Within LAK with a full core hole on r²SCAN geometries, an O atom (neighbours Ga at 1.84 Å (which has 4 O), Ga at 1.86 Å (4 O), In at 2.19 Å (5 O)) in a-InGaZnO₄ obtained at a quenching rate of 3 K ps⁻¹ (undefected host, quenched structure no. 2, broadening width 1 eV, energies corrected to reproduce the experimental peak in ZnO) (remark: not checked against measurements; a learned potential made the glass) is found to have an O K-edge XAS peak cross-section (1st of 2 peaks) of 1.15 Mb and an O K-edge XAS intensity at the top of peak 2 of 2 (as a cross section) of 0.41 Mb.